r2SCAN gives Ca2PtO4 in #65 (at 300 K) a median free path (heat carriers) of 55 nm, a median speed (heat carriers) of 3.2 km/s and a median lifetime (heat carriers) of 17 ps. r2SCAN predicts that Bi2MgPdO6 in #14 (at 600 K) has a median free path (heat carriers) of 18 nm, a median speed (heat carriers) of 2.3 km/s and a median lifetime (heat carriers) of 6.9 ps. r2SCAN gives TiSnO4 in #8 (at 600 K) a median free path (heat carriers) of 17 nm, a median speed (heat carriers) of 3.6 km/s and a median lifetime (heat carriers) of 4.0 ps. r²SCAN+rVV10 gives Sr3Bi2Te2S4 in R-3m (at 300 K) a median free path (heat carriers) of 26 nm, a median speed (heat carriers) of 1.6 km/s and a median lifetime (heat carriers) of 18 ps.